Calculated properties

Task: estimate the r2SCAN+U result for PdCrSbO6 (P42nm).
Answer: nearest neighbours (Cr–O) 1.96 Å, nearest neighbours (Sb–O) 1.98 Å and nearest neighbours (Pd–O) 1.99 Å

Q: What does r2SCAN + spin-orbit coupling give for n-type carriers in GeNb2O6 (No. 15)?
A: The Seebeck coefficient at 900 K (doping 1e+18 per cm³) is -796 μV/K, the Seebeck coefficient at 900 K (doping 1e+19 per cm³) is -598 μV/K, the Seebeck coefficient at 900 K (doping 1e+20 per cm³) is -400 μV/K and the Seebeck coefficient at 900 K (doping 1e+21 per cm³) is -205 μV/K.

Q: What does r2SCAN + spin-orbit coupling give for HfRhBi (F-43m) (remark: The undoped crystal's own electrons and holes change the coefficient by 10 μV/K or more up to 10¹⁸ per cm³ at 600 K and up to 10¹⁹ at 900 K, and the second set's often at heavier doping and lower temperature too. Those values hang on the gap, and on giving electrons and holes the same relaxation time. HSE06 gives these bands a gap of 0.76 eV)?
A: The undoped conductivity over relaxation time (300 K) is 3.6e-05 ×10¹⁸ per Ω m s, the undoped conductivity over relaxation time (600 K) is 0.019 ×10¹⁸ per Ω m s and the undoped conductivity over relaxation time (900 K) is 0.20 ×10¹⁸ per Ω m s.

Task: estimate the HSE06 + spin-orbit coupling result for AgSn2As3 (No. 9).
Answer: undoped conductivity over relaxation time (best conducting, 300 K) 1.1 ×10¹⁸ per Ω m s, undoped conductivity over relaxation time (best conducting, 600 K) 3.6 ×10¹⁸ per Ω m s, undoped conductivity over relaxation time (best conducting, 900 K) 7.0 ×10¹⁸ per Ω m s, undoped conductivity over relaxation time (second, 300 K) 0.35 ×10¹⁸ per Ω m s, undoped conductivity over relaxation time (second, 600 K) 1.4 ×10¹⁸ per Ω m s and undoped conductivity over relaxation time (second, 900 K) 3.1 ×10¹⁸ per Ω m s